| compound | system | functional | remark | result |
|---|---|---|---|---|
| the reaction BF3* → BF2* + F* on Rh(111) | - | RPBE//rev-vdW-DF2 | - | transition-state energy relative to the gas-phase reactant 1.53 eV |
| bond scission of adsorbed CH4 that gives CH3* and H* on platinum (111) | - | RPBE//rev-vdW-DF2 | - | transition-state energy relative to the gas-phase reactant 1.09 eV |
| reaction Mo((CH3)3CN)2(N(CH3)2)2* → Mo(CH3C(CH2)(CH3)N)((CH3)3CN)(N(CH3)2)2* + H* on Mo(110) precovered with 11.4 Si per nm² | surface cell area 1.75 nm² | rev-vdW-DF2 | this method missed its lab check on clean surfaces' barriers | transition-state energy relative to the gas-phase reactant -1.14 eV; E_TS(covered) − E_TS(clean), both relative to the gas phase 2.77 eV |
| fragmentation of adsorbed SiH2Cl2 into adsorbed SiHCl2 and one hydrogen adatom on the Si-terminated (111) face of C54 TiSi2 precovered with bromine at an areal density of 8.8 atoms/nm² | surface cell area 1.36 nm² | r2SCAN+rVV10//rev-vdW-DF2 | the same calculation in rev-vdW-DF2 missed its lab check on clean surfaces' barriers; the layer has a lower arrangement that the search missed; the surface itself rearranges; counts from the reactant's rearranged layer; the top may be too high, as its layer is in a higher form than the reactant's; the search may have missed a lower arrangement of the layer; may include a further rebuilding of the surface; the layer is metastable | transition-state energy relative to the gas-phase reactant 1.77 eV |